Calculated properties

Task: estimate the HSE result for the Zn–Li complex (Zn_Ga–Li_i) in monoclinic Ga2O3 (minimum-energy configuration at every charge state) (remark: not checked against measurements).
Answer: double donor level (2+/1+) above Ev 0.38 eV, dε(+2/+1)/dP, referenced to the VBM -24 meV/GPa and d(EC − ET)/dp, +2/+1 level 70 meV/GPa